r²SCAN predicts that the (102) face of Fe3MnN4 (I-42m, no. 121) has a surface energy γ of 1.6 J/m².
r²SCAN predicts that the (010) face of Co3NiPt5 (Cmcm, no. 63) has a work function φ of 5.2 eV.
r2SCAN+rVV10 gives HgBeO2 (P21) a calculated energy band gap of 1.5 eV.
r²SCAN predicts that O27Sr7Tc9 (P-31m, no. 162) has an average volume per atom of 13 Å³ per atom.
r2SCAN+U predicts that Mn2MoO6 (C2/m, no. 12) has a density of 4.66 g cm⁻³ and a formation energy with respect to competing phases of 231 meV/atom.
r²SCAN gives CoCrGaMnN4 (Pmn2_1, no. 31) a heat of formation of -0.5 eV atom⁻¹.
G0W0@r2SCAN predicts that MgAl2Se4 (R-3m) (start: r²SCAN) has a smallest direct quasiparticle gap from G0W0 on top of r2SCAN of 2.83 eV and an energy difference between the lowest direct and fundamental quasiparticle gaps (G₀W₀, r²SCAN starting point) of 0.00 eV.
r2SCAN+rVV10 predicts that Cs2MnSe4V (P4_222, no. 93) (remark: the magnetic order is undecided) has a net spin moment of 0.0 μ_B/atom.